Calculated properties

r²SCAN gives CdGeSb2Te4I2 [P-3m1] a magnetic moment of 0.00 Bohr magnetons per atom.
r²SCAN+U gives monoclinic WO3 (tungsten trioxide) [P21/c] a static dielectric constant of 58.7. Measurements on WO3 (monoclinic, P21/c) find a static permittivity of 1000 (298 K, approximate value).
r²SCAN+U predicts that cubic Cu3AuO2 [I4132] has a shear modulus of 5 GPa and a modulus of elasticity of 15 GPa.
r²SCAN gives tetragonal LaMg2NbN4 [I-42m] a calculated electronic band gap of 3.00 eV.
r²SCAN predicts that orthorhombic Mg2Os4Si5(011) surface [Ibam] has a surface formation energy of 0.95 J m⁻².
HSE06 gives rhombohedral GdAu3O6 [R-3] a calculated electronic band gap of 2.68 eV.
r²SCAN+rVV10 gives orthorhombic Ba2GeP2N6 [C2221] a V/N of 13.8 Å³/atom.
PBEsol gives TiW [Fd-3m] a formation energy per atom of -0.03 eV per atom.
HSE06+D3 predicts that Na4HgP2 [R-3m] has a formation energy per atom of -0.42 eV per atom.
HSE06 gives tetragonal TlCuCd2Sb2Se6 [I-42m] a calculated electronic band gap of 1.70 eV.
r²SCAN predicts that orthorhombic BaTa2Si4O14 [Cmm2] has a V/N of 14.7 Å³/atom.
r²SCAN gives the (102) surface of Ga3AlP4 [I-42m] an ionization potential of 5.67 eV.
r²SCAN+rVV10 predicts that Au3BS3 [P-1] has a formation energy per atom of -0.11 eV per atom.
r²SCAN+rVV10 predicts that orthorhombic BeGeN2(100) surface [Pna21] has a surface formation energy of 2.42 J m⁻².
r²SCAN+rVV10 gives cubic CdTe (cadmium telluride) [Pm-3n] a B_0 of 33 GPa. Experiment gives CdTe (cubic ZnS type, F-43m) a bulk modulus of 42 GPa (mean cation polyhedral modulus, equals crystal's by symmetry).
r²SCAN+rVV10 predicts that Cu2HgSnSe4 [P-4m2] has a formation energy per atom of -0.23 eV per atom.